Crystal; Symmetry; Case; Method; Remark; Substitutional energy [eV]
YAu2Si2; #139; Sb-for-Si substitution (SbSi), 1 of 10 replaced; rMS-RPBEl; doubtful: it includes the strain energy of another functional's geometry; 0.88
ordered Mg0.25Zn0.75S0.5Se0.5; #156; Al-for-Zn substitution (AlZn) (site 4 of 6), 1 of 18 replaced; optPBE-vdW; doubtful: it includes the strain energy of another functional's geometry; 0.53